DFT results

Nb<sub>5</sub>Ga(131) surface (Cmmm) by r2SCAN => work function 4.49 eV
NaLi<sub>2</sub>La<sub>7</sub>Fe<sub>2</sub>O<sub>16</sub> (Cm) by r2SCAN => shear modulus 72 GPa, Young's modulus 184 GPa